Computed values

bare Mo(110) surface versus an amorphous Si3N4 surface with 4.3 NH2 per nm² and 4.3 NH per nm², initial uptake of MoOF4 after the inhibitor bis(dimethylamino)dimethylsilane (100 Pa; a layer with a one-molecule gap in each cell wherever it stays), partial pressure of the precursor: 10 Pa by transition-state theory on rev-vdW-DF2//r2SCAN+rVV10 (no better than guessing on published processes) (remark: this method missed its lab check on sticking probabilities; first steps on ideal surfaces, not a film's selectivity; one patch of a glass that a learned potential made; the slab has a lower form; this approach missed its lab check on selectivity; uptake on Mo(110) is rough) → log10 of the relative uptake rate on Mo(110) versus Si3N4 at 250 °C 0.0, log10 of the relative uptake rate on Mo(110) versus Si3N4 at 400 °C 0.1, log10 of the relative uptake rate on Mo(110) versus Si3N4 at 550 °C 0.2